DFT-PBEsol predicts that the (11-20) surface of hcp Y (P63/mmc) (5.4 Å film) has a specific surface energy of 1.12 J m⁻².